First-principles data

RPBE run on single Al atom adsorbed on Ta(100) (remark: the same calculation in r2SCAN+rVV10 missed its lab check on metal adatoms) finished: adatom adsorption energy, E_ads = E(slab+atom) − E(slab) − E(atom) = -3.817 eV
r2SCAN molecular dynamics run on HCl-modified H:Si0.5Ge0.5(100)-(2×1) (0.8 added HCl/nm², originally one H per dimer atom), recoil ejection of H from the surface, individual trajectory of hydrogen recoiling perpendicularly outward from 0.41 Å below the slab's highest atom, initial kinetic energy 3.327 eV, 1 H–Ge bond to the surface, 0 K, 1.22 nm² cell finished: change in potential energy ΔU at t = 2.26 fs = 1.02 eV, change in potential energy ΔU at t = 5.26 fs = 2.29 eV, change in potential energy ΔU at t = 9.74 fs = 2.82 eV, change in potential energy ΔU at t = 16.1 fs = 3.04 eV
HSE06 run on anatase (TiO2), Ag_{i} diffusion, path: the lowest for long-range travel, charge +2 (remark: the supercell may bias an open shell's anisotropy; not checked against measurements) finished: ∂Em/∂ε_biax in the (001) plane, tensile strain positive = 38 meV/%, (∂Em/∂ε)_min over orientations, uniaxial stress along [100], tension positive = -102 meV/%, (∂Em/∂ε)_max over orientations, uniaxial stress along [100], tension positive = 132 meV/%
PW6B95-D3(BJ)//ωB97X-D3(BJ) run on an intermediate of the gas-phase ligand exchange NbCp(CO)4 + AlH3 → NbH(CO)4 + AlH2Cp, singlet, with both the old and the new bonds (remark: not checked against measurements) finished: H_rel (298 K, separated reactants as zero) = 30.8 kJ/mol
optB88-vdW on rev-vdW-DF2 geometries run on bare θ-TaN(0001), ending in Ta, ordered monolayer of the phosphonic acid C12H27O3P (R-PO(OH)2 → RPO3H* + ½ H2, R = dodecyl), 4.48 molecules per nm², 1 per cell (remark: this kind of calculation missed its lab check; such changes were mostly too negative; noisy by about 0.05 eV) finished: work-function modification Δϕ due to the coating = -3.24 eV
transition-state theory on RPBE//r2SCAN+rVV10 run on α-cristobalite SiO2(101) with 4.9 single silanols per nm², etch step (*NH)2(*O)SiF + HF(g) + NH3(g) → (*NH)(*O)SiF2···*NH2 + NH3(g) (HF adding across the Si-N back bond, with NH3 as the proton's relay; NH in place of two of the site's O neighbours), 1.63 nm² cell (remark: r2SCAN+rVV10 missed its lab check on barriers; a higher saddle may lie on the way; the products lie above the transition state; the saddle covers only a later part of the step; this method's largest rise lies between other states) finished: log10 of the first-order rate constant in s⁻¹ for reaction of the adsorbed reactant at 25 °C = 2.3, log10 of the first-order rate constant in s⁻¹ for reaction of the adsorbed reactant at 250 °C = 6.8, log10 of the first-order rate constant in s⁻¹ for reaction of the adsorbed reactant at 600 °C = 9.2
r2SCAN+rVV10 run on Si2Cl6 adsorbed on GaN(0001) with NH2 on 3/4 of the top Ga atoms and NH3 on the remaining 1/4, coverage 0.95 × 10¹⁴ cm⁻², molecular state (remark: not checked against measurements; the slab has an unscreened polarization field; at best metastable, as a reacted form is lower in r2SCAN+rVV10) finished: adsorbate binding energy Eb (more negative = stronger binding) = -0.52 eV
CCSD(T)//ωB97X-D3(BJ) run on gas-phase ion-pair formation e⁻ + ZnH(NHtBu) → ZnH⁻ + NHtBu⁺ (rearranged) + e⁻ (remark: not checked against measurements) finished: reaction threshold energy from thermochemistry at 0 K = 7.80 eV
PBEsol run on a 2-atom Fe cluster on bare tetragonal W2N(001), of the β-Mo2N type, lowest form found, including any reaction with the surface (remark: the same calculation in r2SCAN+rVV10 missed its lab check; it reacts with the surface, and a lower structure may well be missing; its magnetic state differs between methods; the surface is metastable, as it has a lower form) finished: binding energy per atom relative to isolated adatoms (positive = bound) = -0.08 eV, formation energy per atom with respect to bulk metal = 0.03 eV, average binding energy per atom of the supported cluster, free-atom reference (positive = bound) = 5.62 eV
transition-state theory with Eckart tunneling on CCSD(T)//ωB97X-D3(BJ) run on the gas-phase abstraction VCl4 + H → VCl3 + HCl (remark: not checked against measurements; its basis overbinds saddles with such heavy atoms, so the barrier is probably too low) finished: log10(k∞/cm³ molecule⁻¹ s⁻¹) at 100 °C = -11.8, log10(k∞/cm³ molecule⁻¹ s⁻¹) at 200 °C = -11.3, log10(k∞/cm³ molecule⁻¹ s⁻¹) at 300 °C = -11.0, log10(k∞/cm³ molecule⁻¹ s⁻¹) at 400 °C = -10.7
HSE06 on r2SCAN geometries run on non-crystalline In-Zn oxide of metal composition In:Zn = 5:1, O atom (bonded to 4 In at 2.16 to 2.40 Å), quenched structure 5, no defects (remark: such values missed their lab check; a learned potential made the glass) finished: ¹⁷O QCC (C_Q) = 2.95 MHz
r2SCAN run on an extra Mo atom in amorphous La2Si2O7, charge +2, mean over cells' lowest sites (remark: a learned potential made the glass) finished: Bader charge on the Mo atom = 1.36 e, net magnetic moment (spin) = 3 μB
r2SCAN+rVV10 with HSE06 band edges run on cristobalite-like GeSe2 (I-42d, tetragonal), Fe_{i} center, best-case growth conditions for incorporation, μ_Fe = -0.36 eV with the elemental standard state as zero (remark: a lower state may be missing; not checked against measurements) finished: formation energy (charge +2, Fermi level at VBM) = -0.83 eV, formation energy (charge +1, Fermi level at VBM) = -0.14 eV, formation energy (charge 0, Fermi level at VBM) = 1.99 eV, formation energy (charge -1, Fermi level at VBM) = 3.45 eV, formation energy (charge -3, Fermi level at VBM) = 8.13 eV, formation energy (charge -4, Fermi level at VBM) = 10.29 eV
RPBE//r2SCAN+rVV10 run on Si(100) (2×1) surface with two H per dimer, one on each dimer atom, reaction Si-H* + Cu(acac)2 → Si-Cu(acac)* + Hacac (ligand exchange on a hydrogen-ended surface), surface cell area 1.18 nm² (remark: not checked against measurements; its electronic state is in doubt) finished: reaction energy from separated reactants to separated products, best site found = 0.66 eV
transition-state theory on r2SCAN+rVV10 run on clean (110)-oriented AlAs surface, reaction Te (adatom) + As (top layer) → Te (top layer) + As (adatom) (an adatom's exchange into the top layer), surface cell area 1.36 nm² (remark: not checked against measurements) finished: base-10 logarithm of the barrier-crossing rate constant in s⁻¹ at 400 °C = 6.5, base-10 logarithm of the barrier-crossing rate constant in s⁻¹ at 550 °C = 7.6, base-10 logarithm of the barrier-crossing rate constant in s⁻¹ at 700 °C = 8.4
r2SCAN run on Cr at the Σ5 symmetric tilt grain boundary on the (310) plane with [001] tilt axis in fcc Cu, solute concentration at the boundary of 1 atom/0.81 nm² (remark: not checked against measurements) finished: free surface segregation energy E_seg (bulk Cu substitutional reference, most stable site on either fracture surface, exothermic negative) = -0.20 eV
HSE06 ΔSCF on r2SCAN+rVV10 geometries run on surface-hydroxylated m-HfO2(-111) (2.3 OH_t and 2.3 OH_br per nm²), Co atom (bonded to N and 3 C) of intact adsorbed Co(CO)3(NO), surface coverage 0.76 nm⁻² (remark: its lab check passed, but had no case like this; its calibration, in a metal, may not carry over; a bond of the surface opens; less sure for a transition metal in a compound) finished: Co 2p3/2 core-level binding energy (CLBE, from the surface's pre-adsorption vacuum level, aligned to one measured peak) = 786.08 eV
LAK on r2SCAN geometries run on amorphous In-Ga oxide (In:Ga = 1:1), H atom (neighbours In at 1.84 Å (which has 5 O), In at 1.99 Å (5 O); nearest O at 2.46 and 2.52 Å) at an O vacancy holding one H (charge -1; as H on metal; the missing O was bonded to 1 In and 2 Ga; nearest metals Ga at 1.6 Å, Ga at 1.6 Å, In at 2.3 Å, In at 3.4 Å and Ga at 3.6 Å) (remark: such values missed their lab check, which had only other elements; a learned potential made the glass; metals trap two of the electrons, and in HSE06 such forms are almost never as stable as charge +1) finished: C_Q (e²qQ/h) of ²H = 0.045 MHz, electric field gradient asymmetry parameter = 0.49
r2SCAN+rVV10 with HSE06 band edges run on zincblende CdTe, Ru_{Cd} center finished: zero-phonon line (ZPL) for electron capture at q = +1 = 0.86 eV, reorganization energy for electron capture by the q = +1 defect = 0.23 eV, mean energy of the phonons coupled to electron capture by a center of charge +1 = 14 meV, Huang–Rhys factor S (lower bound, electron capture, q = +1) = 16.2, classical electron capture barrier ΔEb (initial charge +1) = 0.45 eV, free-to-bound emission linewidth at 300 K (electron capture in charge state +1) = 0.26 eV
r2SCAN run on SiC (P63mc, hexagonal), 6H phase, stretched in the [0001] direction, transverse and shear stresses relaxed finished: true stress σ at a tensile strain of 15% = 48.4 GPa, true stress σ at a tensile strain of 15.7% = 48.0 GPa, true stress σ at a tensile strain of 16.2% = 47.7 GPa, true stress σ at a tensile strain of 16.9% = 46.8 GPa, true stress σ at a tensile strain of 17.5% = 45.8 GPa
r2SCAN+rVV10 run on shorted capacitor of polar (Pca21) ZrO2 (001) on Ti-ended TiN(111) and under Mo(110), 8 cation planes thick, rock-salt TiN and bcc Mo strained to fit the film, abrupt single-domain model, polarization counted from cubic fluorite, polarized toward the top interface, at the interface that the polarization points toward (remark: not checked against measurements) finished: interfacial separation (outermost film cations to first electrode plane) = 2.55 Å, vertical buckling in the electrode's terminating layer at the interface = 0.36 Å, QTAIM charge per unit area on the closer half of the electrode = 0.28 e/nm², ⟨q_Bader⟩ of the film's outermost O atoms = -1.27 e, height of the film's outermost O atom relative to its last cation plane = 1.13 Å
PBE0-D3(BJ)//ωB97X-D3(BJ) run on intermediate of the gas-phase silylation Pt(CH3)2(cod) + Si2Cl6 → Pt(SiCl3)(CH3)(cod) + SiCl3CH3, singlet, whose only reacting bonds are the old Pt-C and the new Pt-Si; cod: 1,5-cyclooctadiene (remark: not checked against measurements) finished: H_rel (298 K, separated reactants as zero) = -65.7 kJ/mol
ωB97X-D3(BJ) run on the gas-phase protolysis MoCl3I2 + HI → MoCl2I3 + HCl finished: bond length r(Mo–Cl) (reactant 1, reacting bond) = 2.27 Å, Mayer bond order of the first reactant's reacting molybdenum–chlorine bond = 1.16, Hirshfeld charge of Mo in the first reactant = 0.52 e, separation between the H and I atoms of the second reactant's reacting bond = 1.61 Å, second-reactant Mayer bond order for the H–I bond that undergoes reaction = 0.99
optB88-vdW//rev-vdW-DF2 run on reaction HCl* → Cl* + H* on Si-terminated Mo3Si(110) precovered with 8.9 C per nm², 1.35 nm² surface supercell (remark: the same calculation in rev-vdW-DF2 missed its lab check on clean surfaces' barriers; the surface itself rearranges; may include a further rebuilding of the surface) finished: ETS − EIS, with the adsorbed reactant as initial state = 0.27 eV, activation barrier for the back reaction starting from separately adsorbed products = 2.05 eV
rev-vdW-DF2 run on solid Cr(C14H16)(CO)3 (C14H16 has SMILES C=C(C)CC1=C(C)Cc2ccccc21), molecular crystal, space group P21/c, Z = 4 in the primitive cell finished: volumetric mass density = 1.447 g cm⁻³, cell edge length parallel to the unique axis = 13.621 Å
HSE06 run on SiO2 on the {0001} faces of 4H-SiC, Si atom (bonded to 3 O at 1.60 to 1.66 Å and 1 C at 2.03 Å; 1.2 Å from the defect's centre; 1.1 Å into the amorphous SiO2 from the interface at the C face (000-1) of 4H-SiC) at an O vacancy (charge 0; 0.7 Å into the amorphous SiO2 from the interface at the C face (000-1) of 4H-SiC) in a stack (remark: one small model of the interface) finished: IAO atomic charge of silicon in the electronic ground state = 1.62 e
r2SCAN+rVV10 run on non-centrosymmetric orthorhombic HfO2 (Pca2_1) with a cation-site La fraction of 12.5%, a compensating O-site vacancy fraction of 3.12% and the dopants filling neighbouring cation sheets one at a time perpendicular to the a direction, σ = 0, Hf28La4O62 supercell finished: mean Z* of La = 4.27 e, mean Z* of Hf = 5.16 e, mean Z* of O = -2.61 e
optB86b-vdW run on AbA-BcB-AbA-stacked 3-layer WS2, stacking notation starts at the bottom, capitals mark anions (remark: not checked against measurements; this method probably binds layers somewhat too strongly) finished: interlayer E_bind (per interface) = 24.99 meV/Å^2
HSE06 run on hexagonal GeO2, S_{i} center, in the most stable geometry along its diffusion pathway (remark: a rival form or path lies close; not checked against measurements) finished: minimum principal component of the elastic dipole tensor for q = 0 (positive = expansive) = 2.2 eV, intermediate eigenvalue of the elastic dipole tensor in charge state 0 (positive for lattice expansion) = 5.7 eV, highest principal component of the elastic dipole tensor, P_max (charge state 0, positive for expansion of the host) = 11.4 eV
r2SCAN run on wurtzite AlN (P63mc, hexagonal), Si_{Al}–V_{N}, overall spin moment 1 μB when the defect charge is +3, 0 μB when it is +2, metastable arrangement when it is +3 (remark: one charge is never the lowest (negative U); the pair isn't bound at some charges; one charge would lose its carrier to a band; this method missed its lab check) finished: (3+/2+) triple donor level above the valence band = -0.09 eV, (3+/2+) triple donor level below the conduction band = 4.99 eV
DD-PBE0 on HSE06 geometries run on ZnGaInO4 (P2/m, monoclinic), Li_{Zn}–Zn_{Ga}, Ga and Zn ordered in rows, charge +1, spin 3/2, about C1 symmetry, nucleus: Li with 5 O at 1.91 to 2.31 Å, part of the defect, 1.97 Å from the atom with the most spin finished: contact hyperfine coupling to the lithium-7 nucleus = -2.21 MHz, lithium-7 axial hyperfine parameter (A∥ − a_iso)/2 = 1.05 MHz, ⁷Li quadrupolar coupling constant CQ = 0.13 MHz, site spin magnetisation (Voronoi-cell integration) = -0.009 electrons
ωB97X-D3(BJ) run on gas-phase protolysis Ir(CH2CHCHCH2)Cp + HCOOH → Ir(CH2CHCHCH2)(HCOO) + CpH finished: entropy of reaction at 298 K and 1 bar = 15.3 J/(mol K), ZPE correction to ΔH_rxn = -4.1 kJ/mol